First-principles data

In experiments on undoped Sn3N4 (γ, spinel, Fd-3m), the band gap is 1.6 eV (direct, approximate).
Task: estimate the HSEsol result for In on the Sn site (4-fold site) in spinel Sn₃N₄ (1 out of 12).
Answer: calculated widest gap in the density of states around EF 1.053 eV, calculated energy separation between the highest filled and lowest empty states 0.000 eV and largest single-site spin moment (m_max) 0.123 μ_B

Q: What does GGA-PBE give for the (010) face of InGaAsSb in Pmm2, orthorhombic (19.8 Å slab)?
A: The ⟨dNN⟩ is 2.645 Å, the vertical distance between the film's topmost and bottommost nuclei is 18.19 Å and the shortest interatomic distance is 2.477 Å.

Q: What does PBE0 give for GeSi₃ in P3m1, trigonal?
A: The calculated widest gap in the density of states around EF is 1.451 eV and the calculated energy separation between the highest filled and lowest empty states is 1.451 eV.

Q: What does PET-OMAD-S+D3(BJ) (machine-learned potential) give for a sheet of HfZrS4 in C2/m (1 layer)?
A: The cleaving energy is 0.7 J m⁻².

Task: estimate the WC result for MgSi₂ in R3̄m, rhombohedral.
Answer: volume 19 Å³ per atom

Task: estimate the GGA-PBEsol result for the (112̄0) face of In₂GaPAs₂ in P3m1, trigonal (4.2 Å slab).
Answer: ⟨dNN⟩ 2.454 Å, vertical distance between the film's topmost and bottommost nuclei 2.822 Å and shortest interatomic distance 2.398 Å

Task: estimate the GGA-PBEsol result for the neutral N vacancy in δ-WN (cell size N_atoms = 36).
Answer: electronic density of states near the Fermi level (within about 0.4 eV) 0.459 states/eV per atom

Q: What does r²SCAN give for Bi4Se3SI4 in Pm?
A: The ΔEf is -0.6 eV/atom.

Task: estimate the PET-MAD-S 1.6 (machine-learned potential) result for a neutral Ta vacancy in rock-salt TaC in Fm-3m (32-atom cell, Ta-rich).
Answer: E_f 3.8 eV

Q: What does GGA-PBEsol give for CdHgSe₂ in P1, triclinic?
A: The unit-cell parameter a is 4.325 Å, the unit cell dimension b is 7.479 Å and the unit-cell parameter c is 11.41 Å.

Q: What does PBE0@PBE give for LaYTa2O8 in P2?
A: The calculated widest gap in the density of states around EF is 6.575 eV and the calculated energy separation between the highest filled and lowest empty states is 6.575 eV.

Task: estimate the PET-OMAD-S (machine-learned potential) result for the (100) surface of Cu3Al in Pmmn (4.2 Å film).
Answer: surface energy 1.5 J m⁻²

Q: What does vdW-DF-cx give for chalcopyrite ZnSnP2 in I-42d?
A: The volume is 23 Å³ per atom.

Task: estimate the GGA-PBE result for the (110) face of L21 Co₂MnGa (6.1 Å slab).
Answer: electronic density of states near the Fermi level (within about 0.2 eV) 0.977 states/eV per atom, spin polarization near EF -6.65 % and largest single-site spin moment (m_max) 3.173 μ_B

Task: estimate the LDA result for an atomically thin sheet of VCr₂Se₂Te₄ in C2/m, monoclinic (1 layer thick) (remark: doubtful).
Answer: electronic density of states near the Fermi level (within about 0.2 eV) 1.264 states/eV per atom

Q: What does LDA give for a (101̄0) slab of ZnTe (≈11-Å-thick layer)?
A: The ionization energy is 5.4 eV.

Q: What does r²SCAN give for the (100) surface of Ga2AlP3 in I-4m2 (3.9 Å film) (remark: doubtful: it includes the strain energy of another functional's geometry)?
A: The surface energy is 0.8 J m⁻².

Task: estimate the HSE06@PBE result for the (11-20) surface of HfSiC2 in R3m (8.3 Å film).
Answer: ionization energy 4.2 eV

Task: estimate the LDA result for a (110) slab of SrTe (thickness ≈ 9 Å, Zn substituted for the outermost Sr).
Answer: EA 5.6 eV

Q: What does GGA-PBE give for the neutral C vacancy (site 1 of 8) in TiSiC₂ in P3m1, trigonal (cell size N_atoms = 48) (remark: doubtful: the moment doesn't fit the electron count, so bands are partly filled on this k-mesh)?
A: The calculated energy separation between the highest filled and lowest empty states is 0.000 eV.

Task: estimate the r²SCAN result for TiMo7N8 in P3m1.
Answer: electronic density of states near the Fermi level (within about 0.4 eV) 0.438 states/eV per atom

Q: What does r²SCAN give for the (11-20) surface of Al2PAs in R3m (3.9 Å film)?
A: The EA is 3.7 eV.

Task: estimate the LDA result for Al on the Sn site in SnSi₂O₆ in C2, monoclinic (1 out of 4) (remark: doubtful).
Answer: net spin magnetic moment per cell 0.000 μ_B and largest single-site spin moment (m_max) 0.000 μ_B

Task: estimate the PET-OMAD-S (machine-learned potential) result for Cd on the Tl site in Tl₂BiSbTe₄ in P1̄, triclinic (1 out of 8).
Answer: energy of substitution 0.3 eV

Task: estimate the PET-MAD-S 1.6 (machine-learned potential) result for Ge substituting for P in InAlPSb in R3m (1 in 7).
Answer: energy of substitution 1.2 eV

As measured, bulk Al2S3 (wurtzite) has a band gap of 4.1 eV (298 K).
Q: What does HSE give for the (0001) surface of Al2S3 in R-3c (10.9 Å film)?
A: The calculated Eg is 2.2 eV.

Q: What does GGA-PBEsol give for neutral antisite vanadium on the Co sublattice in VCoSi in I4̄m2, tetragonal (-1% biaxial strain in the (001) plane of the ordered structure, 24-atom supercell)?
A: The average displacement of first-nearest-neighbor atoms away from the defect site is 0.044 Å and the maximum host-atom displacement Δr_max is 0.079 Å.

Q: What does GGA-PBEsol give for AuInSe₂ in R3m, rhombohedral?
A: The ΔEf is -0.2 eV/atom.

Task: estimate the GGA-PBEsol result for the neutral O vacancy in rutile (TiO₂) ((001) biaxial strain ε = -1%, 48-atom cell, O-rich limit).
Answer: E_f 4.7 eV

Q: What does WC give for the (100) face of MnFe₅ in C2/m, monoclinic (3.4 Å slab)?
A: The electron work function is 4.1 eV.

Task: estimate the PW91 result for IrCo₂Al in Immm, orthorhombic.
Answer: electronic density of states near the Fermi level (within about 0.2 eV) 1.010 states/eV per atom, average electron speed at the Fermi level 2.391 10⁵ m/s, spin polarization near EF -54.15 % and largest single-site spin moment (m_max) 1.595 μ_B

Q: What does GGA-PBE give for Sb₂Te₃ in R3̄m, rhombohedral?
A: The calculated energy separation between the highest filled and lowest empty states is 0.074 eV.